Calculations on the etch step *PH + HCl(g) → Cl (on 2 In) + *PH-H (HCl splitting its H-Cl bond) on InP(100) 2×2 reconstruction with one H per surface P dimer (1.39 nm² supercell) with r2SCAN+rVV10 yield an interatomic P-H distance in the activated complex (bond made by the reaction) of 1.80 Å, a chlorine-hydrogen distance in the transition-state geometry, for the bond that breaks of 1.48 Å and a ν$_{imag}$ of the transition state (lower bound) of 258 cm-1.